MeNH2 adsorbed on bare CoSi2(111), ending in a Si-Co-Si trilayer, 0.91 intact molecules per nm² by rev-vdW-DF2 → shortest N-Si bond length between adsorbate and surface 1.97 Å
N(CH$_{3}$)$_{2}$* on Si-terminated tetragonal MoSi$_{2}$(112) precovered with 14.5 Si*/nm², simulation cell of 1.24 nm² in the surface plane by rev-vdW-DF2 (remark: the layer is metastable) → minimum adsorbate–surface N–Si distance 1.73 Å, longest carbon-hydrogen bond length in the adsorbate 1.11 Å, longest carbon-nitrogen bond length in the adsorbate 1.46 Å
surface-bound NH on silicon-terminated TaSi$_{2}$(10$\bar{1}$2) by rev-vdW-DF2 (remark: the surface itself rearranges) → minimum adsorbate–surface N–Si distance 1.81 Å, minimum adsorbate–surface N–Ta distance 2.16 Å, nitrogen–hydrogen bond length in the adsorbate 1.02 Å
atomic N adsorbed on dried amorphous SiO2, with strained, exposed Si and 1.4 free OH per nm², at an adsorbate coverage of 0.69 per square nanometre by r2SCAN+rVV10 (remark: one small patch, and a learned potential made the glass; the surface is metastable, as it has a lower form; a bond of the surface opens) → shortest N-Si bond length between adsorbate and surface 1.78 Å, shortest N-O bond length between adsorbate and surface 1.40 Å
SiI2N(C(CH3)(NCH(CH3)2))(CH(CH3)2) adsorbed on Ni/Si-terminated NiSi(111) by rev-vdW-DF2 → minimum adsorbate–surface N–Si distance 1.90 Å, minimum adsorbate–surface Si–Ni distance 2.20 Å, minimum adsorbate–surface I–Si distance 2.82 Å, longest C-C bond length in the adsorbate 1.53 Å, longest carbon-nitrogen bond length in the adsorbate 1.50 Å, nitrogen–silicon bond length in the adsorbate 1.86 Å
SiH$_{3}$N(CH$_{3}$)$_{2}$ adsorbate on the silicon-terminated (111) face of TiSi$_{2}$ in the C54 structure by rev-vdW-DF2 (remark: some starts fell apart, so it may be short-lived) → minimum adsorbate–surface N–Si distance 1.97 Å, shortest Si_ads–Si_surf distance 2.56 Å, minimum adsorbate–surface Si–Ti distance 2.65 Å, minimum adsorbate–surface H–Ti distance 1.82 Å, carbon–nitrogen bond length in the adsorbate 1.48 Å, nitrogen–silicon bond length in the adsorbate 1.89 Å
SiCl3OCH(CH2N(CH3)2)(CH3) adsorbed on Si-terminated NiSi2(111) by rev-vdW-DF2 → minimum adsorbate–surface N–Si distance 2.12 Å, carbon–carbon bond length in the adsorbate 1.52 Å, longest carbon-nitrogen bond length in the adsorbate 1.49 Å, carbon–oxygen bond length in the adsorbate 1.45 Å, oxygen–silicon bond length in the adsorbate 1.62 Å, longest silicon-chlorine bond length in the adsorbate 2.05 Å
N$_{2}$ adsorbed on clean Si(100)-(2×2), primitive cell, buckled dimers, 0.85 intact molecules per nm² by r2SCAN+rVV10 → shortest N-Si bond length between adsorbate and surface 1.90 Å, largest change in N-N bond length on adsorption 0.013 Å